- amorphous SiO2 surface with an OH density of 4.1 nm⁻², reaction Ru(acac)2(CO)2 → Ru(acac)2(CO)* + CO (Ru(acac)2(CO)2 = bis(acetylacetonato)dicarbonylruthenium) at a full inhibitor layer of bis(dimethylamino)dimethylsilane (bound by SiMe2(NMe2)2 + H* → SiC4H12N* + C2H7N; 2.1 per nm²), less one molecule per cell,, 1.45 nm² cell, gas at 10 Pa: transition-state theory on HSE06-D3(BJ)//r2SCAN+rVV10 (remark: not checked against measurements; an unconfirmed saddle; one patch of a glass that a learned potential made; the reference layer relaxed to a lower form; the slab has a lower form; with estimated vibrations) log10 of the net rate per site in s⁻¹, ignoring competing reactions (150 °C) -17.6, log10 of the net rate per site in s⁻¹, ignoring competing reactions (250 °C) -15.0, log10 of the net rate per site in s⁻¹, ignoring competing reactions (350 °C) -13.2